DFT-r2SCAN run on CrB-type NbB (space group Cmcm, no. 63) finished: mass per unit volume = 7.54 g/cc, E_compound − E_competing phases = -49 meV/atom, cohesive energy = 7.14 eV/atom, electronic DOS g(EF) = 0.23 per eV per atom; vs observed: density 7.5 g/cm³ (theoretical (X-ray) density)
r²SCAN+rVV10 run on PdSe (palladium selenide) (space group P4_2/m, no. 84) finished: mass per unit volume = 7.78 g/cc, E_compound − E_competing phases = -15 meV/atom, cohesive energy = 3.95 eV/atom, electronic DOS g(EF) = 0.05 per eV per atom; vs observed: density 7.8 g/cm³
DFT-r2SCAN run on ZnMn6GeN2 (space group P4/mmm, no. 123), no spin finished: mass per unit volume = 7.98 g/cc, cohesive energy = 3.30 eV/atom
DFT-r2SCAN run on Zr-Ni-Ga compound ZrNi3Ga2 (space group P6_3/mmc, no. 194) finished: mass per unit volume = 8.30 g/cc, E_compound − E_competing phases = 1 meV/atom, cohesive energy = 4.76 eV/atom, electronic DOS g(EF) = 0.52 per eV per atom
DFT-r2SCAN run on Fe-Co-Al compound FeCo4Al (space group P3m1, no. 156) finished: mass per unit volume = 7.76 g/cc, E_compound − E_competing phases = 35 meV/atom, cohesive energy = 4.75 eV/atom, electronic DOS g(EF) = 0.63 per eV per atom
DFT-r2SCAN run on Pd-Al compound PdAl2 (space group Fm-3m, no. 225) finished: mass per unit volume = 5.19 g/cc, E_compound − E_competing phases = 38 meV/atom, cohesive energy = 4.40 eV/atom, electronic DOS g(EF) = 0.37 per eV per atom
DFT-r2SCAN run on BeB2C2 (space group Pmmn, no. 59) finished: mass per unit volume = 2.33 g/cc, E_compound − E_competing phases = 12 meV/atom, cohesive energy = 6.43 eV/atom
DFT-r2SCAN run on NaCo4B4 (sodium cobalt boride) (space group P4_2/n, no. 86) finished: mass per unit volume = 5.72 g/cc, E_compound − E_competing phases = 78 meV/atom, cohesive energy = 5.15 eV/atom, electronic DOS g(EF) = 0.33 per eV per atom
r²SCAN+rVV10 run on PbS2 (lead sulfide) (space group P-3m1, no. 164) finished: mass per unit volume = 6.18 g/cc, E_compound − E_competing phases = 359 meV/atom, cohesive energy = 3.17 eV/atom
r²SCAN+U run on monoclinic WMgO4 finished: mass per unit volume = 6.89 g/cc, E_compound − E_competing phases = -100 meV/atom; vs observed: density 6.89 g/cm³
DFT-r2SCAN run on Ti-Nb-Sn compound Ti3Nb3Sn2 (space group R32, no. 155) finished: mass per unit volume = 7.48 g/cc, E_compound − E_competing phases = 44 meV/atom, cohesive energy = 5.24 eV/atom, electronic DOS g(EF) = 1.25 per eV per atom
DFT-r2SCAN run on Gd2O3 (gadolinium oxide) (space group Ia-3, no. 206) finished: mass per unit volume = 7.64 g/cc, E_compound − E_competing phases = -473 meV/atom, cohesive energy = 7.03 eV/atom; vs observed: density 7.4 g/cm³ (298 K)
DFT-r2SCAN run on ZrTaC2 (zirconium tantalum carbide) (space group R-3m, no. 166) finished: mass per unit volume = 10.26 g/cc, E_compound − E_competing phases = -18 meV/atom, cohesive energy = 8.12 eV/atom, electronic DOS g(EF) = 0.27 per eV per atom
DFT-r2SCAN run on monoclinic Ga2S3 (space group Cc) finished: mass per unit volume = 3.56 g/cc, E_compound − E_competing phases = -32 meV/atom, cohesive energy = 3.72 eV/atom; vs observed: density 3.65 g/cm³ (298 K), cohesive energy 3.92 eV per atom (heats of formation)
r²SCAN+U run on Li2Mn3Si2O8 (space group P1) finished: mass per unit volume = 3.24 g/cc, E_compound − E_competing phases = 52 meV/atom
DFT-r2SCAN run on Cs2NaCO3F (space group C2, no. 5) finished: mass per unit volume = 4.03 g/cc, E_compound − E_competing phases = 69 meV/atom, cohesive energy = 4.51 eV/atom
DFT-r2SCAN run on Fe-Ni-Zn compound Fe4Ni15Zn (space group P4/mmm, no. 123) finished: mass per unit volume = 8.94 g/cc, E_compound − E_competing phases = 0 meV/atom, cohesive energy = 4.63 eV/atom, electronic DOS g(EF) = 0.51 per eV per atom
r²SCAN+rVV10 run on Mg2CdZnS4 (magnesium cadmium zinc sulfide) (space group I-42m, no. 121) finished: mass per unit volume = 3.31 g/cc, E_compound − E_competing phases = 36 meV/atom, cohesive energy = 3.62 eV/atom
DFT-r2SCAN run on cubic SiP2 finished: mass per unit volume = 3.19 g/cc, E_compound − E_competing phases = 14 meV/atom, cohesive energy = 3.96 eV/atom, electronic DOS g(EF) = 0.12 per eV per atom
DFT-r2SCAN run on La2NCl (space group R-3m) finished: mass per unit volume = 6.17 g/cc, E_compound − E_competing phases = -36 meV/atom, cohesive energy = 5.34 eV/atom, electronic DOS g(EF) = 0.26 per eV per atom
DFT-r2SCAN run on SmMnSi (space group P4/nmm) finished: mass per unit volume = 6.38 g/cc, E_compound − E_competing phases = -56 meV/atom, electronic DOS g(EF) = 0.27 per eV per atom
DFT-r2SCAN run on Sc2TiRh5B2 (scandium titanium rhodium boride) (space group P4/mbm, no. 127) finished: mass per unit volume = 8.36 g/cc, E_compound − E_competing phases = -22 meV/atom, cohesive energy = 6.17 eV/atom, electronic DOS g(EF) = 0.21 per eV per atom
DFT-r2SCAN run on thortveitite-type Sc2Ge2O7 finished: mass per unit volume = 4.20 g/cc, E_compound − E_competing phases = 11 meV/atom, cohesive energy = 6.01 eV/atom
DFT-r2SCAN run on Bi2SiO5 (space group Cmc21) finished: mass per unit volume = 7.82 g/cc, E_compound − E_competing phases = 11 meV/atom, cohesive energy = 4.89 eV/atom
DFT-r2SCAN run on Ba2SeO5 (space group Fmm2, no. 42) finished: mass per unit volume = 5.14 g/cc, cohesive energy = 4.67 eV/atom
DFT-r2SCAN run on Li2Fe(CO3)2 (space group P21/c) finished: mass per unit volume = 2.23 g/cc, E_compound − E_competing phases = 69 meV/atom, cohesive energy = 5.35 eV/atom
r²SCAN+U run on FeCu8Y3Sr6O22 (space group P2/m, no. 10) finished: mass per unit volume = 5.78 g/cc, E_compound − E_competing phases = 33 meV/atom, electronic DOS g(EF) = 0.03 per eV per atom
r²SCAN+rVV10 run on La5Sn2Sb2 (lanthanum tin antimonide) (space group Cmce, no. 64) finished: mass per unit volume = 6.56 g/cc, E_compound − E_competing phases = 0 meV/atom, cohesive energy = 4.89 eV/atom, electronic DOS g(EF) = 0.98 per eV per atom
DFT-r2SCAN run on Li2WO4-IV (space group C2/c) finished: mass per unit volume = 6.04 g/cc, E_compound − E_competing phases = -26 meV/atom, cohesive energy = 5.61 eV/atom
DFT-r2SCAN run on perovskite KMgF3 (space group Pm-3m) finished: mass per unit volume = 3.17 g/cc, cohesive energy = 4.62 eV/atom; vs observed: density 3.15 g/cm³ (perovskite)
DFT-r2SCAN run on LiCu3Si (space group R3m) finished: mass per unit volume = 6.44 g/cc, E_compound − E_competing phases = 57 meV/atom, cohesive energy = 3.71 eV/atom, electronic DOS g(EF) = 0.23 per eV per atom
DFT-r2SCAN run on BaBF5 (space group Pmn2_1, no. 31) finished: mass per unit volume = 4.25 g/cc, E_compound − E_competing phases = -5 meV/atom, cohesive energy = 5.46 eV/atom